Simulation summary

With r2SCAN+SOC, we obtain for free holes in SnCdAg2Te4 in I-42m, tetragonal (remark: The undoped crystal's own electrons and holes change the coefficient by 10 μV/K or more up to 10¹⁹ per cm³ at 300 K, up to 10¹⁹ at 600 K and up to 10²⁰ at 900 K, and the second set's often at heavier doping and lower temperature too. Those values, of which some even have their sign reversed, hang on the gap, and on giving electrons and holes the same relaxation time. r2SCAN usually makes a gap too narrow. HSE06 gives these bands a gap of 0.38 eV) a S at carrier concentration 1e+18 cm⁻³ and T = 600 K of -70 uV/K, a S at carrier concentration 1e+19 cm⁻³ and T = 600 K of 100 uV/K, a S at carrier concentration 1e+20 cm⁻³ and T = 600 K of 166 uV/K and a S at carrier concentration 1e+21 cm⁻³ and T = 600 K of 70 uV/K.

With r2SCAN+SOC, we obtain for conduction-band electrons in TeS in P1, triclinic (remark: The undoped crystal's own electrons and holes change the coefficient by 10 μV/K or more up to 10¹⁸ per cm³ at 900 K, and the second set's often at heavier doping and lower temperature too. Those values hang on the gap, and on giving electrons and holes the same relaxation time. r2SCAN usually makes a gap too narrow. HSE06 gives these bands a gap of 1.33 eV) a S at carrier concentration 1e+18 cm⁻³ and T = 600 K of -550 uV/K, a S at carrier concentration 1e+19 cm⁻³ and T = 600 K of -354 uV/K, a S at carrier concentration 1e+20 cm⁻³ and T = 600 K of -180 uV/K and a S at carrier concentration 1e+21 cm⁻³ and T = 600 K of -96 uV/K.

With r2SCAN+SOC, we obtain for conduction-band electrons in InSiTe3 in C2/m, monoclinic (remark: The undoped crystal's own electrons and holes change the coefficient by 10 μV/K or more up to 10¹⁸ per cm³ at 600 K and up to 10¹⁹ at 900 K, and the second set's often at heavier doping and lower temperature too. Those values hang on the gap, and on giving electrons and holes the same relaxation time. r2SCAN usually makes a gap too narrow. HSE06 gives these bands a gap of 0.91 eV) a S at carrier concentration 1e+18 cm⁻³ and T = 600 K of -576 uV/K, a S at carrier concentration 1e+19 cm⁻³ and T = 600 K of -406 uV/K, a S at carrier concentration 1e+20 cm⁻³ and T = 600 K of -220 uV/K and a S at carrier concentration 1e+21 cm⁻³ and T = 600 K of -82 uV/K.

Calculations on conduction-band electrons in W3Ca2O8 in Cm, monoclinic with HSE06+SOC yield a S at carrier concentration 1e+18 cm⁻³ and T = 600 K of -796 uV/K, a S at carrier concentration 1e+19 cm⁻³ and T = 600 K of -597 uV/K, a S at carrier concentration 1e+20 cm⁻³ and T = 600 K of -399 uV/K and a S at carrier concentration 1e+21 cm⁻³ and T = 600 K of -197 uV/K.

Calculations on conduction-band electrons in ErSeI in Pmmn, orthorhombic with HSE yield a S at carrier concentration 1e+18 cm⁻³ and T = 600 K of -698 uV/K, a S at carrier concentration 1e+19 cm⁻³ and T = 600 K of -500 uV/K, a S at carrier concentration 1e+20 cm⁻³ and T = 600 K of -308 uV/K and a S at carrier concentration 1e+21 cm⁻³ and T = 600 K of -137 uV/K.

With HSE06+SOC, we obtain for conduction-band electrons in CdCu2GeTe2Se2 in C2, monoclinic a S at carrier concentration 1e+18 cm⁻³ and T = 600 K of -362 uV/K, a S at carrier concentration 1e+19 cm⁻³ and T = 600 K of -207 uV/K and a S at carrier concentration 1e+20 cm⁻³ and T = 600 K of -110 uV/K.

With r2SCAN+SOC, we obtain for electrons in Si3As4 in P-43m (remark: The undoped crystal's own electrons and holes change the coefficient by 10 μV/K or more up to 10¹⁸ per cm³ at 600 K and up to 10¹⁹ at 900 K, and the second set's often at heavier doping and lower temperature too. Those values hang on the gap, and on giving electrons and holes the same relaxation time. r2SCAN usually makes a gap too narrow. HSE06 gives these bands a gap of 0.92 eV) a S at carrier concentration 1e+18 cm⁻³ and T = 600 K of -504 uV/K, a S at carrier concentration 1e+19 cm⁻³ and T = 600 K of -356 uV/K, a S at carrier concentration 1e+20 cm⁻³ and T = 600 K of -174 uV/K and a S at carrier concentration 1e+21 cm⁻³ and T = 600 K of -55 uV/K.

With HSE06+SOC, we obtain for free holes in SnCu4P10 in R3m, rhombohedral a S at carrier concentration 1e+18 cm⁻³ and T = 600 K of 670 uV/K, a S at carrier concentration 1e+19 cm⁻³ and T = 600 K of 475 uV/K, a S at carrier concentration 1e+20 cm⁻³ and T = 600 K of 300 uV/K and a S at carrier concentration 1e+21 cm⁻³ and T = 600 K of 144 uV/K.

With HSE06+SOC, we obtain for free holes in SnTiGeO6 in P-31c, trigonal a S at carrier concentration 1e+18 cm⁻³ and T = 600 K of 770 uV/K, a S at carrier concentration 1e+19 cm⁻³ and T = 600 K of 572 uV/K, a S at carrier concentration 1e+20 cm⁻³ and T = 600 K of 375 uV/K and a S at carrier concentration 1e+21 cm⁻³ and T = 600 K of 188 uV/K.

With HSE06+SOC, we obtain for free holes in cubic CdCsCl3 in Pm-3m, cubic a S at carrier concentration 1e+18 cm⁻³ and T = 600 K of 710 uV/K, a S at carrier concentration 1e+19 cm⁻³ and T = 600 K of 512 uV/K, a S at carrier concentration 1e+20 cm⁻³ and T = 600 K of 313 uV/K and a S at carrier concentration 1e+21 cm⁻³ and T = 600 K of 119 uV/K.

With r2SCAN+SOC, we obtain for conduction-band electrons in AlInCu2Se4 in I-42m, tetragonal (remark: The undoped crystal's own electrons and holes change the coefficient by 10 μV/K or more up to 10¹⁸ per cm³ at 600 K and up to 10¹⁹ at 900 K, and the second set's often at heavier doping and lower temperature too. Those values hang on the gap, and on giving electrons and holes the same relaxation time. r2SCAN usually makes a gap too narrow. HSE06 gives these bands a gap of 1.14 eV) a S at carrier concentration 1e+18 cm⁻³ and T = 600 K of -277 uV/K, a S at carrier concentration 1e+19 cm⁻³ and T = 600 K of -136 uV/K and a S at carrier concentration 1e+20 cm⁻³ and T = 600 K of -66 uV/K.

With r2SCAN+SOC, we obtain for holes in Au2SbS2 in C2/m (remark: The undoped crystal's own electrons and holes change the coefficient by 10 μV/K or more up to 10¹⁸ per cm³ at 600 K and up to 10¹⁹ at 900 K, and the second set's often at heavier doping and lower temperature too. Those values, of which some even have their sign reversed, hang on the gap, and on giving electrons and holes the same relaxation time. r2SCAN usually makes a gap too narrow. HSE06 gives these bands a gap of 1.18 eV) a S at carrier concentration 1e+18 cm⁻³ and T = 600 K of 618 uV/K, a S at carrier concentration 1e+19 cm⁻³ and T = 600 K of 479 uV/K, a S at carrier concentration 1e+20 cm⁻³ and T = 600 K of 292 uV/K and a S at carrier concentration 1e+21 cm⁻³ and T = 600 K of 135 uV/K.